Computed values

With HSE, we obtain for interstitial H near the interface of SiO2 on Si(001) under 1.5% biaxial compression (8.3 Å into Si from interface 1, 2 Si bonds at q = +1, 1 Si bonds at q = -1) (remark: one site in one model; a metastable level; this method missed its lab check) a thermodynamic transition level ε(0/-1) relative to the valence band maximum of amorphous SiO2 of 4.06 eV and an EC − Et (0/-1, a-SiO2) of 3.41 eV.